Computed values

clean MgO(100) surface, surface Mg atom (bonded to 5 O, and to N of the adsorbate; 0.1 Å above the adsorbate-free surface's top heavy atom) beside intact adsorbed NH3, coverage 0.71 per nm² / HSE06 ΔSCF on r²SCAN+rVV10 geometries / ΔBE(Mg 2p3/2) vs. the substrate peak: 0.45 eV